Simulation summary

HSE06 predicts that La₃ScO₆ [R3, No. 146] has an energy of mixing from La2O3 and Sc2O3 in the R-3c structure of 26.81 meV/atom.
LDA predicts that LaScO3 [R3c] (remark: doubtful: the cell and its end members may not have kept one structure) has an energy of mixing from La2O3 and Sc2O3 in the R-3c structure of -90.66 meV/atom.